Computed values

rutile TiO2 (P42/mnm), Pd on Ti's site, net spin 1 μB at charge -1 and 2 μB at charge -2
functional: HSE06
remark: a lower electronic state was found; depends on the cell's size; the host also self-traps holes; such energies were too low in their lab check
vertical PL energy, valence band hole captured by the defect at q = -2: 0.92 eV
vertical absorption energy for exciting a valence band electron to the defect at charge -1: 3.25 eV

hexagonal La2O3 (P-3m1), C on La's site, net spin 1 μB at charge -2 and 2 μB at charge -3, in a metastable form at charge -2
functional: HISS
remark: one charge is never the lowest (negative U); the same atoms are lower as another defect; the host also self-traps holes; such values missed their lab check
vertical PL energy, valence band hole captured by the defect at q = -3: 2.66 eV
vertical absorption energy for exciting a valence band electron to the defect at charge -2: 5.37 eV

beta-Ga2O3 (C2/m), Be on Ga's site next to a vacancy of O, on the Ga site with 4 O neighbours at a mean 1.84 Å and the O site with 3 Ga neighbours at a mean 1.91 Å, net spin 1 μB at charge 0 and 0 μB at charge -1, in a metastable form at charge -1
functional: DD-r2SCAN
remark: one charge is never the lowest (negative U); the host also self-traps holes; such values missed their lab check
vertical PL energy, valence band hole captured by the defect at q = -1: 2.56 eV

GaAs, complex of the arsenic vacancy and hydrogen in an interstitial position, net spin 1 μB at charge +1 and 0 μB at charge 0
functional: DD-r2SCAN
remark: one charge is never the lowest (negative U); such values missed their lab check
Eem for electron capture at q = +1 (vertical, if radiative): 0.23 eV
vertical absorption energy for exciting a valence band electron to the defect at charge +1: 1.11 eV

diamond (C), nitrogen on a lattice site, net spin 1 μB at charge 0 and 0 μB at charge -1
functional: HSE06
remark: such energies were too low in their lab check
Eem for electron capture at q = 0 (vertical, if radiative): 0.37 eV
vertical excitation energy from the defect level to the CBM, initial charge state -1: 1.01 eV
vertical PL energy, valence band hole captured by the defect at q = -1: 4.28 eV
vertical absorption energy for exciting a valence band electron to the defect at charge 0: 4.92 eV

cubic Y2O3 (Ia-3, No. 206), substitutional tin on the yttrium site, on the Y site with 6 O neighbours at a mean 2.28 Å, net spin 0 μB at charge -1 and 1 μB at charge -2
functional: DD-r2SCAN
remark: one charge is never the lowest (negative U); the host also self-traps holes; such values missed their lab check
vertical PL energy, valence band hole captured by the defect at q = -2: 4.50 eV

o-HfO2 (Pca2_1, No. 29), substitutional carbon on the oxygen site, on the O site with 4 Hf neighbours at a mean 2.18 Å, net spin 0 μB at charge +4 and 1 μB at charge +3, in a metastable form at charge +4
functional: HSE06
remark: it has rearranged away from the named sites; such energies were too low in their lab check
Eem for electron capture at q = +4 (vertical, if radiative): 2.13 eV
vertical excitation energy from the defect level to the CBM, initial charge state +3: 5.17 eV
vertical PL energy, valence band hole captured by the defect at q = +3: 0.92 eV
vertical absorption energy for exciting a valence band electron to the defect at charge +4: 3.96 eV

ZnGaInO4 (P2/m, No. 10), complex of substitutional fluorine on the oxygen site and fluorine in an interstitial position, with its cations ordered, on the O site with 2 Ga + 2 Zn neighbours at a mean 1.99 Å, net spin 1 μB at charge +1 and 0 μB at charge 0
functional: DD-r2SCAN
remark: such values missed their lab check
Eem for electron capture at q = +1 (vertical, if radiative): 1.28 eV
vertical absorption energy for exciting a valence band electron to the defect at charge +1: 2.80 eV

AlN, complex of substitutional calcium on the aluminum site and the nitrogen vacancy, net spin 0 μB at charge 0 and 1 μB at charge -1
functional: r2SCAN
remark: such energies were too low in their lab check
Eem for electron capture at q = 0 (vertical, if radiative): 0.13 eV
vertical excitation energy from the defect level to the CBM, initial charge state -1: 1.71 eV
vertical PL energy, valence band hole captured by the defect at q = -1: 3.19 eV
vertical absorption energy for exciting a valence band electron to the defect at charge 0: 4.78 eV

sinoite (Si2N2O), substitutional antimony on the silicon site, net spin 0 μB at charge +1 and 1 μB at charge 0
functional: HSE06
remark: such energies were too low in their lab check
Eem for electron capture at q = +1 (vertical, if radiative): 1.73 eV
vertical excitation energy from the defect level to the CBM, initial charge state 0: 5.20 eV
vertical PL energy, valence band hole captured by the defect at q = 0: 1.40 eV
vertical absorption energy for exciting a valence band electron to the defect at charge +1: 4.86 eV

alpha-quartz SiO2 (P3221), As on Si's site next to C on O's site, net spin 1 μB at charge +2 and 0 μB at charge +1
functional: r2SCAN
remark: it has rearranged away from the named sites; the same atoms are lower as another defect; such energies were too low in their lab check
Eem for electron capture at q = +2 (vertical, if radiative): 4.96 eV
vertical absorption energy for exciting a valence band electron to the defect at charge +2: 1.65 eV

ordered Hf0.5Zr0.5O2 (Pc, No. 7), complex of substitutional fluorine on the oxygen site and hydrogen in an interstitial position, on the O site with 1 Hf + 2 Zr neighbours at a mean 2.11 Å, net spin 1 μB at charge -1 and 0 μB at charge -2
functional: HISS
remark: one charge is never the lowest (negative U); the host also self-traps holes; such values missed their lab check
vertical PL energy, valence band hole captured by the defect at q = -2: 4.32 eV

alpha-Al2O3, substitutional vanadium on the aluminum site, net spin 1 μB at charge +1 and 2 μB at charge 0
functional: r2SCAN
remark: such energies were too low in their lab check
Eem for electron capture at q = +1 (vertical, if radiative): 3.72 eV
vertical excitation energy from the defect level to the CBM, initial charge state 0: 6.01 eV
vertical PL energy, valence band hole captured by the defect at q = 0: 1.14 eV
vertical absorption energy for exciting a valence band electron to the defect at charge +1: 3.43 eV

baddeleyite (ZrO2), substitutional iridium on the zirconium site, net spin 1 μB at charge 0 and 0 μB at charge -1
functional: DD-r2SCAN
remark: such values missed their lab check
Eem for electron capture at q = 0 (vertical, if radiative): 2.20 eV
vertical excitation energy from the defect level to the CBM, initial charge state -1: 3.88 eV

h-BN, boron-on-nitrogen antisite, net spin 1 μB at charge -1 and 0 μB at charge -2
functional: DD-r2SCAN
remark: such values missed their lab check
Eem for electron capture at q = -1 (vertical, if radiative): 0.41 eV
vertical excitation energy from the defect level to the CBM, initial charge state -2: 2.62 eV
vertical PL energy, valence band hole captured by the defect at q = -2: 4.12 eV
vertical absorption energy for exciting a valence band electron to the defect at charge -1: 6.32 eV

zircon-type HfSiO4, substitutional tin on the hafnium site, net spin 1 μB at charge -1 and 0 μB at charge -2
functional: HSE06
remark: one charge is never the lowest (negative U); such energies were too low in their lab check
Eem for electron capture at q = -1 (vertical, if radiative): 0.89 eV
vertical excitation energy from the defect level to the CBM, initial charge state -2: 3.47 eV
vertical PL energy, valence band hole captured by the defect at q = -2: 3.77 eV
vertical absorption energy for exciting a valence band electron to the defect at charge -1: 6.35 eV